Compound  Symmetry  Case  Method  Remark  Result
trigonal F6SnSr  P312  sheared by +1.8% between the [11-20] and [1-100] axes  HSE06  -  calculated band gap 8.0 eV
rhombohedral boron monoselenide  R-3m  -  HSE06+D3(BJ)  -  calculated band gap 2.7 eV
orthorhombic MoTa  Cmme  -  PET-OMat-S (machine-learned potential)  -  E_f -0.1 eV atom⁻¹
cubic AsCoPd  F-43m  fixed RuPdAs cell  LDA (VWN)  -  density of states N(E) averaged over approximately E_F ± 0.2 eV 0.919 states/eV per atom; Fermi-surface average of v_F 2.847 10⁵ m/s; largest on-site spin moment 0.000 μB
rhombohedral aluminium carbide  -  uniaxial [1-100] strain of -1%  PET-OMat-S (machine-learned potential)  -  mean κ_lat (T = 300 K) 22.85 W/m·K; κ_lat ⊥ c at 300 K 24.51 W/m·K; lattice thermal conductivity κ_L along c at 300 K 19.54 W/m·K; average lattice thermal conductivity of the isotopically pure crystal at 300 K 22.90 W/m·K
tetragonal AgIn2Nb  P4/mmm  -  PBEsol  -  density of states N(E) averaged over approximately E_F ± 0.2 eV 0.349 states/eV per atom; Fermi-surface average of v_F 4.899 10⁵ m/s; isotropic shear modulus μ (Hill approximation) 54.97 GPa; polycrystalline Young's modulus (Hill) 143.2 GPa; C11 176.0 GPa; C12 86.40 GPa
monoclinic BiHS2  C2/m  -  LDA  -  average electron effective mass 0.15 m₀
Ta2Cu  Fmmm  -  vdW-DF3-opt1  without LO-TO splitting  ω_max(Γ) 210 cm^-1
monoclinic PSrZn  C2/m  fixed CaZnP cell  r2SCAN  -  min. optical phonon freq. at Γ (imag. as negative) 116.3 cm^-1
hexagonal Cu3Ir  P-6m2  -  MACE-MPA-0 (machine-learned potential)  -  min. optical phonon freq. at Γ (imag. as negative) 67.26 cm^-1
YScV2O8  I-4m2  -  r2SCAN  -  E_f -3.2 eV atom⁻¹
monoclinic Ag2Al2S3Te  C2  -  WC  -  E_f -0.6 eV atom⁻¹
rhombohedral Ga4InP2Sb3  R3m  fixed InGa4P2As3 cell  HSE06  doubtful  calculated minimum vertical band gap 0.314 eV
tetragonal Mn4Pd3Pt  I4/mmm  uniaxial [100] strain of -2.4%  r2SCAN  -  V/N 15 A^3/atom
trigonal Ag2GaInO4  P-3m1  -  HSE06  -  calculated minimum vertical band gap 2.764 eV
Ag4Ge2Te5S  Cm  -  MACE-MPA-0 (machine-learned potential)  -  isotropic shear modulus μ (Hill approximation) 9.99 GPa; polycrystalline Young's modulus (Hill) 27.39 GPa; highest phonon frequency at q = 0 for the cell used in the calculation 245.5 cm^-1; enthalpy of mixing ΔH_mix from the Cmc21 end members Ag2GeS3 and Ag2GeTe3 9.504 meV atom⁻¹; ν_VRH 0.371; longitudinal sound speed in the polycrystalline material 2.941 km/s